Computed values

## ordered W₀.₇₅Mo₀.₂₅Se₁.₇₅Te₀.₂₅ in Cm, No. 8, neutral missing Se atom (VSe) (site 5 of 7), 24-atom cell, from the pure elements
rVV10 results
energy of formation: 3.03 eV

## Pt8GeSi3 in P2/m, neutral Si vacancy (site 1 of 2), 24-atom cell, from the pure elements
DFT (PBE) results
remark: doubtful: it includes the strain energy of another functional's geometry
energy of formation: 2.27 eV

## ordered In₀.₅Ga₀.₅As in R3m, No. 160, neutral As on the In site (AsIn) (site 2 of 2), 32-atom cell, from the pure elements
revPBE results
remark: doubtful: it includes the strain energy of another functional's geometry
energy of formation: 1.46 eV

## InSc₂ in P6₃/mmc, No. 194, neutral missing In atom (VIn), 36-atom cell, Sc-rich
DFT-LDA results
remark: doubtful: it includes the strain energy of another functional's geometry
energy of formation: 1.56 eV

## ordered Mg₀.₅Cd₀.₅SnO₃ in R3, No. 146, neutral Mg on the Cd site (MgCd), 40-atom cell, from the pure elements
DFT-LDA results
remark: doubtful: it includes the strain energy of another functional's geometry
energy of formation: -2.81 eV

## HfO₄Zn₂ in Fd3̄m, No. 227, neutral missing Zn atom (VZn), 28-atom cell, from the pure elements
SevenNet-l3i5 (machine-learned potential) results
energy of formation: 5.20 eV

## AlIn₂NSb₂ in P3m1, No. 156, neutral missing In atom (VIn) (3-fold site), 24-atom cell, from the pure elements
DFT (PBEsol) results
energy of formation: 1.20 eV

## NTi, neutral missing Ti atom (VTi), 32-atom cell, Ti-rich
DFT (PBEsol) results
energy of formation: 3.95 eV

## CdGe₂Li₂Si in R3m, No. 160, neutral missing Si atom (VSi), 24-atom cell, from the pure elements
DFT-LDA results
remark: doubtful: it includes the strain energy of another functional's geometry
energy of formation: 0.77 eV

## Al₄Ni in R3̄m, No. 166, neutral missing Ni atom (VNi), 35-atom cell, Al-rich
SevenNet-0 (machine-learned potential) results
energy of formation: -0.05 eV

## BaSn₃ in P6₃/mmc, No. 194, neutral missing Ba atom (VBa), 24-atom cell, Sn-rich
DFT (PBEsol) results
energy of formation: 0.74 eV

## ordered In₀.₄Ga₀.₆Sb in P1, No. 1, neutral missing Ga atom (VGa) (site 2 of 3), 30-atom cell, from the pure elements
r2SCAN meta-GGA results
remark: doubtful
energy of formation: 2.29 eV

## ordered Sn₀.₅Ge₁.₅SiN₄ in R3m, No. 160, neutral missing N atom (VN) (next to 3 Ge and 1 Sn), 28-atom cell, from the pure elements
PET-OMat-S (machine-learned potential) results
energy of formation: 0.94 eV

## AlIn₅N₆ in P3m1, No. 156, neutral missing N atom (VN) (site 6 of 6), 36-atom cell, from the pure elements
PET-OMat-S (machine-learned potential) results
energy of formation: 1.74 eV

## ordered Mg₀.₂₅Zn₀.₇₅S₀.₅Se₀.₅ in P3m1, No. 156, neutral missing Se atom (VSe) (next to 3 Mg and 1 Zn), 32-atom cell, from the pure elements
DFT (PBE) results
energy of formation: 3.43 eV

## MnP-type PtSi, neutral missing Si atom (VSi), 32-atom cell, Si-rich
DFT (PBEsol) results
energy of formation: 1.01 eV

## ordered Si₀.₅Ge₀.₅ in P6₃mc, No. 186, neutral missing Ge atom (VGe) (site 2 of 2), 32-atom cell, Ge-rich
DFT (PBEsol) results
remark: doubtful
energy of formation: 2.33 eV

## H4CdZnO4 in P2/m, neutral O vacancy (1-fold site), 30-atom cell, from the pure elements
MACE-MPA-0+D3(BJ) (machine-learned potential) results
energy of formation: 3.77 eV

## FePt in C2/m, No. 12, neutral missing Fe atom (VFe), 32-atom cell, Fe-rich
DFT (PBE) results
energy of formation: 1.35 eV

## GaAlPN in Pmm2, neutral Al interstitial, 32-atom cell, from the pure elements
PET-MAD-S 1.6 (machine-learned potential) results
energy of formation: 2.45 eV

## CNNbTi in P4/mmm, No. 123, neutral N on the C site (NC), 32-atom cell, from the pure elements
MACE-MPA-0 (machine-learned potential) results
energy of formation: -1.06 eV

## ZrNi2 in Fd-3m, neutral Ni-on-Zr antisite, 24-atom cell, Ni-rich
DFT (PBE) results
energy of formation: -1.72 eV

## ordered Hf₀.₂₅Zr₀.₂₅Ti₀.₅N in C2/m, No. 12, neutral missing N atom (VN) (next to 2 Hf, 3 Ti and 1 Zr), 32-atom cell, from the pure elements
PET-OMAD-S (machine-learned potential) results
energy of formation: 3.07 eV

## Li₁₆N₈Nb₂O in R3̄, No. 148, neutral missing Li atom (VLi) (next to 6 Li, 3 N and 1 O), 27-atom cell, from the pure elements
MACE-MPA-0 (machine-learned potential) results
energy of formation: 1.55 eV